Q: What does transition-state theory on optB88-vdW//r²SCAN+rVV10 (no better than guessing on published processes) give for the initial uptake of (2,4-dimethylpentadienyl)(ethylcyclopentadienyl)ruthenium after the inhibitor 3-hexyne (100 Pa; a full layer wherever it stays) on clean TiN(100) vs. a-SiO2 with 4.1 OH/nm² (precursor pressure of 10 Pa) (remark: r2SCAN+rVV10 missed its lab check on sticking probabilities; first steps on ideal surfaces, not a film's selectivity; one patch of a glass that a learned potential made; the slab has a lower form; this approach missed its lab check on selectivity; uptake on SiO2 is rough; uptake on TiN(100) is rough)?
A: The log10 of the uptake rate on TiN(100) over that on SiO2 at 250 °C is -40.8 and the log10 of the uptake rate on TiN(100) over that on SiO2 at 350 °C is -35.3.